Calculated properties

compound  space group  system  functional  remark  result
Hf2S3Se  Pm  -  hybrid DFT (HSE06)  doubtful: it includes the strain energy of another functional's geometry  formation energy -1.69 eV/atom
MgMo2Se4  Fd-3m  -  DFT-PBEsol  not the ground state  volume 22.9 Å³/atom
AlLa2Y  P4/mmm  fixed MgLa2Y cell  optB88-vdW  -  density of states within about 0.2 eV of the Fermi level 1.565 states/eV per atom; mean Fermi velocity 2.538 10⁵ m/s
SrAu2In  R-3m  -  hybrid DFT (HSE06)  -  density of states within about 0.2 eV of the Fermi level 0.389 states/eV per atom; mean Fermi velocity 10.36 10⁵ m/s
RbZnSb  P6_3/mmc  fixed KZnSb cell  DFT (r2SCAN)  -  calculated smallest direct gap 1.078 eV
Mn7Al2  P-3m1  -  PET-OMat-S (machine-learned potential)  -  lowest optical phonon at the zone centre (negative if imaginary) 129.5 cm⁻¹
TiPt2Ni  P4/mmm  -  SCAN  doubtful: it includes the strain energy of another functional's geometry  formation energy -0.96 eV/atom
Pb5Se3Te2  Immm  4 GPa  DFT-PBEsol  -  lowest optical phonon at the zone centre (negative if imaginary) 22.22 cm⁻¹
Mg4Pd3In  P4/mmm  -  DFT (r2SCAN)  -  density 6.450 g/cm³; mean distance to the nearest neighbour 2.773 Å; lattice constant a 4.464 Å; lattice constant c 6.864 Å; mean distance from the Pd site to its first shell of neighbours 2.880 Å
MgCd3SeTe3  P3m1  -1.5% [11-20] uniaxial strain  DFT-PBEsol  -  energy relative to the unstrained cell 0.873 meV/atom; uniaxial stress, positive in tension -0.576 GPa
Ga2Al3BN2As4  Cm  -  DFT (r2SCAN)  -  volume 17.4 Å³/atom
NbRhSi  F-43m  -  DFT-PBEsol  -  calculated band gap 0.43 eV
ZrGeSb  P4/nmm  -  DFT (LDA)  -  volume 20.2 Å³/atom
Na4AuIBrCl  P2/m  +1.6% axial strain along [001] at fixed cross-section  DFT (r2SCAN)  -  energy relative to the unstrained cell 0.790 meV/atom; uniaxial stress, positive in tension 0.574 GPa
VNi  P2_1/m  +1.6% [010] uniaxial strain  SevenNet-l3i5 (machine-learned potential)  -  energy relative to the unstrained cell 1.718 meV/atom; uniaxial stress, positive in tension 2.944 GPa
SrMg2Si2  I4/mmm  -  vdW-DF  -  calculated band gap 0.00 eV
Sr2IrPtN2  Pmmm  -  MACE-MPA-0 (machine-learned potential)  -  formation energy -0.58 eV/atom
In2Al2NSb3  Pmm2  -  PET-OMat-S (machine-learned potential)  -  bulk modulus 50 GPa
MgHg2Zn2Se5  I-4m2  -  hybrid DFT (HSE06)  -  lowest optical phonon at the zone centre (negative if imaginary) 24.89 cm⁻¹
ReOs7  P-6m2  -  PET-OMAD-S (machine-learned potential)  -  transverse speed of sound in a polycrystal 3.156 km/s; elastic Debye temperature 433.5 K
CaRhMnSi2  I-4m2  -  r²SCAN+rVV10  -  density of states within about 0.2 eV of the Fermi level 0.347 states/eV per atom; spin polarisation near the Fermi level 15.75 %; largest spin moment on one atom 3.101 μB
SnGe12Si3  P3m1  biaxial ε∥ = +3%, (0001) plane  PET-MAD-S 1.6 (machine-learned potential)  -  energy relative to the unstrained cell 17.88 meV/atom; mean in-plane stress, positive in tension 3.955 GPa
Ag3Au2Zn  P4/mmm  fixed Mg3Au2Zn cell  LAK  -  density of states within about 0.2 eV of the Fermi level 0.254 states/eV per atom
Pt3Al  Pm-3m  biaxial ε∥ = -1.6%, (110) plane  HISS+SOC  -  lowest optical phonon at the zone centre (negative if imaginary) 111.1 cm⁻¹